formula; symmetry; system; functional; result; measured
Nb4CuSi; P4/mcc; (111) surface; r2SCAN; workfunction 4.06 eV; -
2H-MoSe2; -; -; r2SCAN+rVV10; "calculated density 6.81 g cm⁻³; energy relative to competing phases -236 meV atom⁻¹; crystal binding energy relative to isolated atoms 4.56 eV per atom"; density = 6.9 g/cm³ (hexagonal, 298 K), cohesive energy = 4.55 eV per atom (heats of formation)
TiGa4C4; P-3m1; -; r2SCAN; cell volume per atom 11.8 Å3/atom; -
K3BiCd2O6; C2/m; -; r2SCAN; "rigidity modulus 41 GPa; modulus of elasticity 106 GPa"; -